Calculated properties

When LiLaAg2 (space group R-3m) is calculated with DFT-r2SCAN, the density of states within about 0.2 eV of the Fermi energy is 0.677 states/eV per atom and the avg. Fermi velocity vF is 4.463 10⁵ m/s. When TiGaSi (space group Cmcm) (under biaxial strain of +2.4% in the (001) plane, other dimensions fixed) is calculated with DFT-r2SCAN, the density of states within about 0.2 eV of the Fermi energy is 0.502 states/eV per atom, the energy relative to the unstrained structure is 14.19 meV per atom and the average in-plane stress (tensile positive) is 5.931 GPa. When SnPbGe2Si8 (space group P1) is calculated with DFT-r2SCAN, the calculated energy band gap is 0.37 eV. When cadmium telluride (-0.8% uniaxial strain parallel to [110]) is calculated with DFT-PBEsol, the calculated energy band gap is 0.62 eV. Experiment gives unstrained CdTe (F-43m) a band gap of 1.45 eV (bulk). When Sc3CoAl3Sn2 (space group P-62m) is calculated with optB88-vdW, the calculated energy band gap is 0.00 eV. We ran r2SCAN+rVV10 on VCrSe4 (space group P2/m) and found that its highest phonon frequency at q = 0 for the cell used in the calculation is 279.6 cm^-1 and its largest atomic spin magnetic moment is 2.792 μB. When TaNb2Mo5 (space group I4/mmm) (-1% biaxial strain in the (001) plane) is calculated with HSE12+SOC, the cell volume per atom is 16.0 Å³/atom. We ran r2SCAN+SOC on ZnAl2HfN4 (space group I-42m) and found that its cell volume per atom is 11.8 Å³/atom. We ran DFT-HSE06 on Cs4AuHCl2 (space group P2/m) and found that its calculated minimum direct band gap is 3.344 eV. We ran DFT-HSE06 on As2OSeS (space group P1) (remark: doubtful: the cells may differ in a second way, such as a distortion that only some of them made, so their differences needn't come from the stated change) and found that its unit cell dimension a is 4.632 Å, its cell length b is 5.629 Å, its lattice parameter c is 9.650 Å and its density is 3.818 g cm⁻³. When ZrIr2Cu (space group P4/mmm) is calculated with DFT-HSE06, the calculated energy band gap is 0.00 eV. When CuInSnTe3Se (space group P1) is calculated with AM05, the calculated energy band gap is 0.36 eV.